Simulation summary

We ran HSE06 defect levels and relaxation energies in a Poisson and trap-rate device model on 3-fold V_O beside both dopants in (Sn, Sr) co-doped HfO2 (3 nm) on SiO2 (2.6 nm) and found that its memory window is 4.57 V, its log10 of the retention time in s is 5.80 and its log10 of the erase time in s is -1.13.